Simulation summary

Q: What does RPBE//r²SCAN+rVV10 give for the reaction O-H* + O-SiCl3* → (O)2SiCl2* + HCl (later ligand exchange; following O-H* + SiCl4 → O-SiCl3* + HCl; the grafted Si is bonded to one O of the surface) on α-cristobalite SiO2(101) with 4.9 single silanols per nm² (1.63 nm² cell) (remark: not checked against measurements)?
A: The ΔE to the non-interacting products (reaction energy) is 0.11 eV, the E_rxn, adsorbed final state, no desorption is 0.15 eV and the energy required to desorb the gaseous product is -0.04 eV.

Q: What does r²SCAN+rVV10 give for an isolated Ta adatom on clean β-Si3N4(0001) (adsorbed without reacting with the surface) (remark: this method missed its lab check; the intact adatom is only metastable; the surface is metastable, as it has a lower form)?
A: The adatom adsorption energy vs. free atom, sign chosen so that positive means bound is 8.34 eV.

Q: What does a mean-field microkinetic model on RPBE//rev-vdW-DF2 (worse than guessing on published processes) give for thermal ALD of Cu on Cu(111) from [Cu(Me-amd)]2, then O2, then NH3 (doses: 10 Pa for 2 s then 100 Pa for 10 s then 100 Pa for 10 s, with 5 s purges, Me-amd: N,N'-dimethylacetamidinate) (remark: this model missed its lab check; the precursor already loosens a ligand as it lands; the model has no sink for the precursor's carbon, so any that stays limits growth; saturation is unsure, as dense layers rebuild the surface; no growth of Cu, with solid Cu2O favoured; that may be false, as this functional puts deposition too far uphill)?
A: The net number of Cu atoms deposited per unit area per cycle at 100 °C is 0.00 atoms/nm².

Task: estimate the r2SCAN meta-GGA result for Mn substituting for Ni at the Σ5 (310)[001] symmetric tilt grain boundary in fluorite NiSi2 (substituting for Ni 0.9 Å from the boundary plane, one solute atom per 0.92 nm²) (remark: not checked against measurements).
Answer: impurity segregation energy with respect to a substitutional lattice site in bulk NiSi2 (negative if bound) 0.73 eV

Q: What does harmonic transition-state theory on optB88-vdW//rev-vdW-DF2 give for the elementary step cyclo[CCCH2CH2CCCHCH]* → cyclo[CCCH2CHCCCHCH]* + H* on the Ir(100) surface (remark: the same calculation in rev-vdW-DF2 missed its lab check on barriers)?
A: The 200 °C forward rate constant, log10(k/s⁻¹) is 3.7, the 300 °C forward rate constant, log10(k/s⁻¹) is 5.3, the 400 °C forward rate constant, log10(k/s⁻¹) is 6.4 and the base-10 logarithm of the per-site reverse rate constant in s⁻¹ at 300 °C and unit coverages is 4.3.

Task: estimate the transition-state theory with Eckart tunneling on PW6B95-D3(BJ)//ωB97X-D3(BJ) result for the gas-phase oxidative addition Ru(acac)2(CO) + N2H4 → Ru(acac)2(NH2)2(CO) (acac: acetylacetonate) (remark: the same calculation in ωB97M-V missed its lab check on rates; spin-contaminated; may be far slower at low pressure; the pair may be trapped as a complex).
Answer: base-10 logarithm of the limiting high-pressure rate constant k∞ in cm³ molecule⁻¹ s⁻¹ at 100 °C -31.0, base-10 logarithm of the limiting high-pressure rate constant k∞ in cm³ molecule⁻¹ s⁻¹ at 200 °C -27.5, base-10 logarithm of the limiting high-pressure rate constant k∞ in cm³ molecule⁻¹ s⁻¹ at 300 °C -25.1 and base-10 logarithm of the limiting high-pressure rate constant k∞ in cm³ molecule⁻¹ s⁻¹ at 400 °C -23.4

Q: What does rev-vdW-DF2 give for an ordered monolayer of the thiol C11H22S (R-SH → RS* + ½ H2, R = undec-10-enyl) on bare Rh(111) substrate (5.36 molecules/nm², 1 per cell)?
A: The number of gauche dihedrals in the tail chains is 0 per cell, the average number of bonds to the surface is 3 per molecule and the mean S_ads–Rh_surf bond length is 2.45 Å.

Task: estimate the HSE06 hybrid DFT result for the complex formed by a germanium substitutional on silicon and an aluminum substitutional on silicon in 4H-SiC (space group No. 186) (hh configuration (hexagonal Si site + hexagonal Si site), total magnetic moment 1 μB for q = 0 and 0 μB for q = -1) (remark: the pair isn't bound at some charges).
Answer: generalized coordinate change ΔQ, charge states 0/-1 0.46 amu^½ Å and ΔR_max between charge states 0 and -1 0.03 Å

Task: estimate the LAK on r²SCAN geometries result for an In atom (with a share of the trapped electrons; neighbours O at 2.09, 2.17 and 2.18 Å; nearest metal In at 2.84 Å; 2.15 Å from the defect) at an O vacancy holding one H (charge -1; as H on metal; the missing O was bonded to 2 In and 2 Zn; nearest metals In at 1.7 Å, Zn at 1.9 Å, In at 2.1 Å, Zn at 2.4 Å and Ga at 3.4 Å) in amorphous InGaZnO4 cooled from the melt at 3 K/ps (remark: such values missed their lab check, which had only other elements; a learned potential made the glass; it may ionize in a larger cell; metals trap two of the electrons, and in HSE06 such forms are almost never as stable as charge +1).
Answer: quadrupole coupling constant C_Q of ¹¹⁵In 324 MHz and EFG asymmetry parameter η 0.76

Q: What does r2SCAN meta-GGA give for an O atom (bonded to 3 Ga; to 4 Ga without the defect; 3.56 Å from the defect) at interstitial H (charge +1; as a hydroxyl; nearest metals Ga at 2.4 Å, In at 2.6 Å, In at 2.7 Å, In at 2.8 Å and In at 3.1 Å) in amorphous In-Ga oxide (In:Ga = 3:1) (remark: such values missed their lab check; a learned potential made the glass)?
A: The C_Q(¹⁷O) is 3.48 MHz and the EFG asymmetry parameter η is 0.71.

Task: estimate the HSE06 hybrid DFT result for an interstitial tantalum atom in corundum (Al2O3) (charge 0, spin 1/2, about C1 symmetry, nucleus: O with 3 Al at 1.83 to 1.93 Å and 1 Ta at 2.16 Å, 2.16 Å from the atom with the most spin).
Answer: ¹⁷O hyperfine coupling (Axx + Ayy + Azz)/3 -1.32 MHz, uniaxial hyperfine constant b of the oxygen-17 nucleus (A∥ = a + 2b) -4.62 MHz, nuclear quadrupole coupling constant of ¹⁷O -1.82 MHz, EFG asymmetry parameter η 0.24, local spin population from Voronoi analysis 0.051 electrons and PAW-sphere p spin population of the atom 0.012 electrons

Task: estimate the r²SCAN+rVV10 result for polar orthorhombic ZrO2 with Ce substituting for 12.5% of the cations ((001)-oriented film at +2% biaxial strain, single Zr28Ce4O64 special quasirandom structure).
Answer: mean Bader net atomic charge on cerium 2.42 e

Q: What does r2SCAN meta-GGA give for an H atom (of a hydroxyl; nearest O at 0.979 and 1.91 Å; its O has Ga at 2.05 Å (which has 6 O), Ga at 2.12 Å (5 O), Ga at 2.19 Å (5 O)) at interstitial H (charge +1; as a hydroxyl; nearest metals Ga at 2.5 Å, Ga at 2.5 Å, Ga at 2.6 Å, Ga at 2.8 Å and Ga at 2.8 Å) in Ga2O3 in the amorphous phase (remark: such values missed their lab check, which had only other elements; a learned potential made the glass)?
A: The ²H quadrupole coupling C_Q (eQV_zz/h) is 0.253 MHz and the EFG asymmetry parameter η is 0.03.

Q: What does PBEsol ΔSCF on HSE06 geometries give for an added O atom (bonded to 2 Si at 1.62 Å with an angle of 155°; 8.1 Å into the Si from the interface) at interstitial O (charge 0; 8.1 Å into the Si from the interface) in a stack of Si(001)–SiO2 interface subjected to a biaxial compression of 1.5% (remark: atoms' shifts narrowly missed their lab check; one small model of the interface; includes this model's interface dipole)?
A: The O 1s chemical shift from the average binding energy in the bulk-like region of the amorphous SiO2 in the absence of the defect is -1.88 eV, the O 1s initial-state shift with respect to the average binding energy in the interior of the amorphous SiO2 without the defect is -0.20 eV and the screening contribution to the O 1s binding-energy shift with respect to the average inside the a-SiO2 without the defect is -1.68 eV.

Q: What does HISS give for interstitial oxygen near the interface between Si2N2O and Si(001) (distance to interface 2 = 2.6 Å, in a-Si2N2O, CN(Si) = 3 at q = 0, CN(Si) = 3 at q = -2) (remark: one site in one model; shallow levels aren't counted)?
A: The q for all EF within the Si band gap is 0.00 e.

Task: estimate the r²SCAN-D4//ωB97X-D3(BJ) result for the gas-phase ligand exchange In(CH3)3 + SiCl(CH3)3 → In(CH3)2Cl + Si(CH3)4 (remark: not checked against measurements).
Answer: enthalpy of activation at 298 K (singlet pathway, from separated reactants) 118.0 kJ/mol